Simulation summary

Compound  Symmetry  expt.  Theory  Calculated band gap [eV]
SiCH2Br2  Cc  -  hybrid DFT (HSE06)  5.3
SrTeBr  P4/nmm  -  r2SCAN+rVV10  0.0
dolomite-type SrSn(BO₃)₂  R-3  -  hybrid DFT (HSE06)  5.8
Br3 H2 N1 Zn2  Pc  -  DD-r2SCANH with spin-orbit coupling  5.8
C1 O5 Pb3  Pna2₁  -  hybrid DFT (HSE06)  3.5
Mn1 P1 Si1  C2/m  -  DFT (r2SCAN)  0.3
Ca1 La1 Na1 Te3  Imm2  -  DFT (r2SCAN)  1.8
α-OsP₄  -  band gap 0.4 eV (r, CdP4 type, powder, 300 to 500 K, thermal gap, twice the resistivity activation energy, resistivity vs temperature)  hybrid DFT (HSE06)  1.3